Computed values

crystal & symmetry & case & theory & theoretical lowest direct bandgap [eV] & lab value \\
\hline
RbSbF4 & C2 & on the lattice of CsSbF4 & DFT (PBEsol) & 4.401 & - \\
monoclinic magnesium gallium fluoride MgGaF5 & C2/c & - & TM & 5.412 & - \\
wurtzite ZnSe & P63mc & -1.5% uniaxial strain along [1-100] & evGW0@r2SCAN & 2.703 & unstrained ZnSe (wurtzite, P63mc): band gap = 2.8 eV (300 K, direct) \\
hexagonal Pb3Si3N8 & P-6 & - & HSE06 hybrid DFT & 1.321 & - \\
monoclinic C10H4N2S2 & P21/c & +3% biaxial strain parallel to (010), zero out-of-plane strain & r2SCAN+D3(BJ) & 2.127 & - \\
C2H6N10O2 & P-1 & - & DFT-LDA & 3.427 & - \\
monoclinic C6H3Cl3 & C2/c & - & DSH & 6.718 & - \\
trigonal CdZn2Se2Te & P3m1 & lattice parameters set to MgZn2Se2Te values & r2SCAN0 & 1.768 & - \\